{"compound": "F4 H5 In1 N1 O1", "space_group": "P-1, No. 2", "system": "neutral H vacancy (VH) (site 2 of 5), 24-atom cell", "method": "r2SCAN", "total magnetic moment per cell [Bohr magnetons]": 1}
{"compound": "Ru4IrNi2", "space_group": "P3m1", "system": "Mn substituting for Ni (site 4 of 4), 25% Mn", "method": "PBEsol", "DOS within ~0.4 eV of E_F [states/eV per atom]": 1.026}
{"compound": "Co3 Ti4 W1", "space_group": "P4/mmm, No. 123", "system": "(110)-oriented surface, 10.7 Å film", "method": "HSE06", "work function [eV]": 4.4}
{"compound": "Al4 Co1 Ir1 Rh2", "space_group": "R-3m, No. 166", "system": "(10-10)-oriented surface, 4.8 Å film", "method": "r2SCAN", "net magnetic moment μ [Bohr magnetons per atom]": 0.2}
{"compound": "Hf3 S1 Se1 Te4", "space_group": "P3m1, No. 156", "system": "neutral Te vacancy (VTe) (site 3 of 4), 36-atom cell", "method": "rVV10", "DOS within ~0.4 eV of E_F [states/eV per atom]": 0.350}
{"compound": "Ir", "space_group": "R-3m, No. 166", "system": "(10-11)-oriented surface, 11.7 Å film", "method": "PBEsol", "DOS within ~0.2 eV of E_F [states/eV per atom]": 1.245}
{"compound": "Ag1 F6 V1", "space_group": "R-3, No. 148", "system": "Ag-site Hg (Hg_Ag), 1 in 4", "method": "r2SCAN", "remark": "doubtful", "lattice parameter c [angstrom]": 14.54, "⟨d⟩ from the doped site to its 6 NNs [angstrom]": 2.319}
{"compound": "Cl1 H1 O1 Th1", "space_group": "R-3m, No. 166", "system": "two-dimensional structure, 1 layer", "method": "TM", "IP [eV]": 8.0}
{"compound": "D022 TaAl₃", "system": "Ta-site Au (AuTa), 1 in 9", "method": "HSE06", "DOS within ~0.4 eV of E_F [states/eV per atom]": 0.166}
{"compound": "A15 V3Ir", "space_group": "Pm-3n", "method": "optB88-vdW", "DOS within ~0.4 eV of E_F [states/eV per atom]": 0.851}
{"compound": "La2AgAuSi2", "space_group": "C2/m", "method": "PBEsol", "volume [Å^3/atom]": 23}
{"compound": "K2VBr6", "space_group": "C2/m", "system": "(110) surface, 11.7 Å film", "method": "r²SCAN+D3(BJ)-ATM", "IP [eV]": 6.3}